| Formula | Space group | Case | Theory | Defect formation energy [eV] |
|---|---|---|---|---|
| LiMgAl4V6O16 | R-3m | neutral O vacancy, O-rich | r2SCAN | 6.18 |
| layered alpha-lithium aluminate | - | neutral missing oxygen atom, in the oxygen-rich limit | PBE0 | 7.04 |
| In4GeS3 | I4/mmm | neutral S vacancy, S-rich | r2SCAN | 1.77 |
| orthorhombic CsAgBr2 | Cmcm | neutral missing bromine atom, in the bromine-rich limit | r²SCAN+rVV10 | 2.42 |
| CoSc2HfO6 | Ibca | neutral O vacancy, O-rich | r²SCAN+U | 6.58 |
| trigonal K2Ni2Si2O7 | P-31m | neutral missing oxygen atom, in the oxygen-rich limit | r²SCAN+U | 6.09 |
| tetragonal K5Ba3Bi4Hf4O24 | P-42m | neutral missing oxygen atom, in the oxygen-rich limit | r2SCAN | 0.21 |
| monoclinic Tc3NiPd2 | P21/m | neutral missing nickel atom, in the nickel-rich limit | r2SCAN | 2.08 |
| tetragonal HgCd3Zn2Te2Se4 | P-4m2 | neutral missing cadmium atom, in the cadmium-rich limit | r²SCAN+rVV10 | 2.65 |
| tetragonal Zr7RhInSn | P4/mmm | neutral missing indium atom, in the indium-rich limit | PBEsol | 3.67 |
| tetragonal zinc germanium phosphide | I-4 | neutral missing zinc atom, in the zinc-rich limit | r2SCAN | 3.30 |
| rhombohedral ThMo6Se8 | R-3 | neutral missing selenium atom, in the selenium-rich limit | r²SCAN+rVV10 | 3.26 |
| ThCN | C2/m | neutral N vacancy, N-rich | r2SCAN | 3.53 |
| orthorhombic Na3InV2O8 | Pnnm | neutral missing oxygen atom, in the oxygen-rich limit | r2SCAN | 4.98 |
| Sr13Nd3Al8Ta8O48 | I-4 | neutral O vacancy, O-rich | r2SCAN | 5.96 |
| monoclinic HfNb3N6 | P21/m | neutral missing nitrogen atom, in the nitrogen-rich limit | r2SCAN | 0.99 |
| tetragonal Mn3TiN4 | I-42m | neutral missing nitrogen atom, in the nitrogen-rich limit | r2SCAN | 2.19 |
| trigonal PbBAsO5 | P31 | neutral missing oxygen atom, in the oxygen-rich limit | r2SCAN | 1.81 |
| hexagonal Rb5AgP2 | P63/mmc | neutral missing silver atom, in the silver-rich limit | r2SCAN | 1.44 |
| orthorhombic FeNiPt | Cmcm | neutral missing iron atom, in the iron-rich limit | r2SCAN | 1.51 |
| Ca4Cd2As2Se3 | P-3m1 | neutral Se vacancy, Se-rich | r²SCAN+rVV10 | 5.19 |
| orthorhombic Nd7ThRu8O24 | Pmm2 | neutral missing oxygen atom, in the oxygen-rich limit | r2SCAN | 4.31 |
| LiCaMg4Cr4Si5O20(AsO4) | I-4c2 | neutral O vacancy, O-rich | r²SCAN+U | 2.85 |
| Ba4Ta2S9 | C2/c | neutral Ta vacancy, Ta-rich | r2SCAN | 6.11 |
| orthorhombic Na4Ag2MnCl8 | Pmmm | neutral missing silver atom, in the silver-rich limit | r²SCAN+rVV10 | 0.49 |
| ThPt5Al | P4/mmm | neutral Pt vacancy, Pt-rich | r2SCAN | 0.91 |
| Pd8Zn2Se | P4/mmm | neutral Se vacancy, Se-rich | r2SCAN | 2.60 |
| tetragonal lithium chromium titanate | P4122 | neutral missing oxygen atom, in the oxygen-rich limit | r²SCAN+U | 5.53 |
| cubic CaPd3S4 | Pm-3n | neutral missing sulfur atom, in the sulfur-rich limit | r2SCAN | 2.56 |
| cubic lanthanum zirconate | Fd-3m | neutral missing oxygen atom, in the oxygen-rich limit | r2SCAN | 6.60 |
| orthorhombic magnesium orthovanadate | Cmce | neutral missing oxygen atom, in the oxygen-rich limit | PBEsol | 5.38 |
| orthorhombic Sr3Al2N4 | Pnna | neutral missing nitrogen atom, in the nitrogen-rich limit | r2SCAN | 3.89 |